DFT results

With PET-OMat-S (machine-learned potential), we obtain for the neutral V_La defect (next to 1 Ag, 4 Al and 9 La) in La4AgAl (space group P4/mmm, #123) (pure-element reservoirs, 24-atom supercell) a formation energy of 0.91 eV.
Calculations on the neutral Ne_i defect in RbGaSbH (space group P3m1, #156) (pure-element reservoirs, 36-atom supercell) with MS0 (remark: doubtful: it includes the strain energy of another functional's geometry) yield a formation energy of 0.64 eV.
Calculations on the neutral Cu_i defect in Pb6SnS7 (space group Immm, #71) (pure-element reservoirs, 28-atom supercell) with OFR2 (remark: doubtful: it includes the strain energy of another functional's geometry) yield a formation energy of 1.08 eV.
With HSE06, we obtain for a neutral Cd-on-Pb antisite (site 1 of 3) in Pb3CdSSe3 (space group P1) (32-atom cell, from the pure elements) (remark: doubtful: it includes the strain energy of another functional's geometry) a formation energy of 0.07 eV.
Calculations on the neutral V_Pt defect (next to 5 Fe and 8 Pt) in FePtNi (space group P4mm, #99) (pure-element reservoirs, 24-atom supercell) with SevenNet-l3i5 (machine-learned potential) yield a formation energy of 1.25 eV.
Calculations on the neutral V_Pb defect (site 2 of 2) in MgPb3S4 (space group R-3m, #166) (pure-element reservoirs, 32-atom supercell) with PBEsol yield a formation energy of 2.20 eV.
Calculations on a neutral Pd vacancy (site 2 of 5) in MgZr3Pd12 (space group P4/mmm) (32-atom cell, from the pure elements) with MACE-MPA-0 (machine-learned potential) yield a formation energy of 2.38 eV.
With SevenNet-l3i5 (machine-learned potential), we obtain for the neutral V_Sn defect in CuSnSb (space group P3m1, #156) (pure-element reservoirs, 27-atom supercell) a formation energy of 0.83 eV.